* Ag12Al5Sn in P-62m: r²SCAN+SOC density of states within about 0.4 eV of the Fermi level 0.285 states/eV per atom
* gamma-MnS, parallel (FM) spin order: rev-vdW-DF2 density of states within about 0.4 eV of the Fermi level 0.548 states/eV per atom, spin polarisation near the Fermi level -59.62 %, largest spin moment on one atom 4.291 μB; vs measured: MnS (wurtzite, P63mc): ordered moment 5 μB (for Mn)